First-principles data

With HSE06 on r2SCAN+rVV10 geometries, we obtain for Li-doped polar orthorhombic HfO<sub>2</sub> (Pca2₁) with Li on 6.25% of cation sites and charge-compensating vacancies on 4.69% of O sites (zero pressure, one Hf<sub>30</sub>Li<sub>2</sub>O<sub>61</sub> SQS) (remark: not checked against measurements) a computed band gap (counting any defect levels) of 5.67 eV.
With PBEsol ΔSCF on r2SCAN+rVV10 geometries, we obtain for a surface Hf atom (bonded to 3 O and 4 F, and to N of the adsorbate; 1.8 Å below the adsorbate-free surface's top heavy atom) beside intact adsorbed NMe3 on fluorinated monoclinic HfO<sub>2</sub>(-111) with a surface F density of 18.3 × 10¹⁴ cm⁻² (0.76 nm⁻² coverage) (remark: its lab check passed, but had no case like this; the surface is metastable, as it has a lower form; a bond of the surface opens; less sure for a transition metal in a compound) an E<sub>B</sub>(Hf 4f7/2) − E<sub>B</sub>(substrate Hf 4f7/2) of 1.03 eV.
Calculations on adsorbed HCO on Mo(110) with preadsorbed (CH<sub>3</sub>)<sub>3</sub>CN at 2.9 per nm² (slab cell with a surface area of 1.75 nm²) with rev-vdW-DF2 yield a smallest bond length between C of the adsorbate and Mo of the surface of 2.12 angstrom, a smallest bond length between O of the adsorbate and Mo of the surface of 2.11 angstrom, an internal C-H bond length of the adsorbate of 1.10 angstrom and an internal C-O bond length of the adsorbate of 1.43 angstrom.
With HSE06 on r2SCAN+rVV10 geometries, we obtain for a freestanding Hf<sub>0.5</sub>Zr<sub>0.5</sub>O<sub>2</sub> membrane with (100) faces and 3 cation layers, derived from the polar oIII polymorph (Pca2_1) (polar axis: c, ordering: alternate Hf and Zr planes, adsorbates: none) (remark: not checked against measurements; it may have no barrier to the lower form; only metastable; the k-mesh can miss a band edge) an electron affinity of the P+ face measured from the bulk E<sub>C</sub> of 2.81 eV and an electron affinity (EA) based on the bulk conduction band edge, on the face with negative polarisation charge of 2.95 eV.
With PBEsol ΔSCF on r2SCAN+rVV10 geometries, we obtain for a Co atom (bonded to 3 C and N, and to 2 Ir of the surface) of intact adsorbed Co(CO)3(NO) on O-covered Ir(111) (0.25 ML, fcc sites, 2×2) (0.98 nm⁻² coverage) (remark: not checked against measurements; partly dissociated, with a bond stretched by over 18%; at best metastable, as a reacted form is lower; less sure for a transition metal in a compound) a work-function-corrected Co 2p3/2 binding-energy shift (φ of the adsorbate-free surface added) relative to Co coordinated by N and 3 C in the free Co(CO)<sub>3</sub>(NO) molecule of -2.47 eV.
With HSE06, we obtain for a Cl dopant on a C site adjacent to an interstitial N atom in 4H-SiC (most stable geometry for each charge state) (remark: its two charges lie on unlike sites or axes; one charge would lose its carrier to a band; not checked against measurements) a (0/1-) level relative to the valence band maximum of 3.43 eV, a rate of change with pressure of E<sub>T</sub> − E<sub>V</sub> for the (0/-1) level of 6 meV/GPa and a pressure coefficient of E<sub>C</sub> − ε(0/-1) of -3 meV/GPa.
With r2SCAN+rVV10, we obtain for the reaction CH3* + H* → CH4(g) (recombinative desorption) at the two atoms of one dimer (Ge-CH3 and Ge-H) on Ge(001)-(2×1):Cl surface, apart from the reacting sites (in-plane supercell area 2.56 nm²) a R(C-H) in the transition-state geometry, new bond of 1.51 angstrom, a TS bond length of the Ge–C bond that is cleaved of 2.16 angstrom, a TS bond length of the Ge–H bond that is cleaved of 1.91 angstrom and a lower bound on the imaginary frequency of the transition state of 1309 1/cm.
Calculations on oxidation of the Si-C bond of Si(OSiH<sub>3</sub>)<sub>2</sub>(OH)-CH<sub>3</sub> (model cluster, low-k organosilicate) by aqueous HO<sub>2</sub>⁻ (explicit solvation by 3 extra waters, 1 molar etchant, oxidation in more than one elementary step) with ωB97M-V/SMD//B3LYP-D4 (remark: this method missed its lab check; the change with temperature is unreliable; probably too high, as this functional overestimates saddles with a long O-O bond) yield a Gibbs free energy of activation ΔG‡ at 80 °C for the greatest climb from the reactants or any previously reached minimum of 136.0 kJ/mol and a log₁₀(k<sub>TST</sub>/s⁻¹) per bond (80 °C, [etchant] = 1 M) of -7.2.
Calculations on Ru at the Σ9 (111)/(-1-15)[1-10] asymmetric tilt grain boundary in fcc Cu (substitutional at Cu site, 3.01 solute atoms/nm²) with LAK + Landauer transport (remark: the same calculation in r2SCAN missed its lab check on pure metals' clean boundaries; a lower structure may exist; may not be converged) yield an excess specific resistance relative to the clean boundary of 0.195 fΩ m², a RA product of 0.340 fΩ m², a mean probability of electron backscattering into the (111) grain for incidence from that grain of 27.2 %, a mean probability of electron backscattering into the (-1-15) grain for incidence from that grain of 28.0 % and a Landauer conductance divided by cross-sectional area of 0.8114 ×10¹⁵ S/m².
With HSE06 on r2SCAN geometries, we obtain for an O atom (bonded to 1 In and 2 Ga; 3.00 Å from the defect) at an O vacancy holding one H (charge -1; as H on metal; the missing O was bonded to 2 In and 1 Ga; nearest metals Ga at 1.9 Å, In at 2.2 Å, In at 2.3 Å, In at 3.0 Å and In at 3.6 Å) in amorphous In-Ga oxide (In:Ga = 2:1) (remark: such values missed their lab check; a learned potential made the glass; it may ionize in a larger cell; metals trap two of the electrons, and in HSE06 such forms are almost never as stable as charge +1; includes a lasting rearrangement of the glass) a ¹⁷O quadrupolar coupling constant C_Q of 6.23 MHz.
With r2SCAN+rVV10//rev-vdW-DF2, we obtain for *CCO → *C2 + *O over Rh(100) (remark: the same calculation in rev-vdW-DF2 missed its lab check) an activation energy (E<sub>a</sub>) relative to the adsorbed reactant state of 2.53 eV.
With PBEsol on HSE06 geometries, we obtain for an Au substitutional adjacent to an interstitial Cr atom in Si-I (charge 0, spin 3/2, about C3v symmetry, nucleus: Cr with 9 Si at 2.51 to 2.75 Å and 1 Au at 2.61 Å, part of the defect and with the most spin) (remark: transition-metal guests' couplings missed their lab check; may be spin-contaminated; sensitive to the k-mesh; the orbital term is left out, and may be large) an isotropic component of the chromium-53 hyperfine tensor of 4.99 MHz and a ⁵³Cr dipolar hyperfine coupling A<sub>dip</sub> (A∥ = A<sub>iso</sub> + 2A_dip) of 2.23 MHz.